Formula	System	Functional	Remark	Result
a free-standing (111) film of 5 cation layers cut from non-polar orthorhombic (Pbcn) ZrO2	indexed on a 5.0 × 5.6 × 5.2 Å cell, with 2 H2O taken up on each face per 48 Å² cell	one-shot HSE06 on r2SCAN+rVV10 orbitals and geometries	not checked against measurements	energy of the crystal that it was cut from relative to the bulk monoclinic (P21/c) phase 108.6 meV per cation
a free-standing (001) film of 6 cation layers cut from polar orthorhombic (Pca21) Hf0.5Zr0.5O2	polar axis c, Hf and Zr in alternate planes, 1×2 cell, with 1 × (F⁻ added on the positive face and O replaced by F on the negative face) per 53 Å² cell	LDA on r2SCAN+rVV10 geometries	not checked against measurements	energy of the crystal that it was cut from relative to the bulk monoclinic (P21/c) phase 43.9 meV per cation; vacuum level at the polarization's positive face minus that at its negative face -0.10 eV
cubic-derived (Fm-3m) HfO2 (100) film with 4 layers of metal ions and vacuum on both sides	uncovered surfaces	PBEsol on r2SCAN+rVV10 geometries	not checked against measurements	energy of the crystal that it was cut from relative to the bulk monoclinic (P21/c) phase 203.4 meV per cation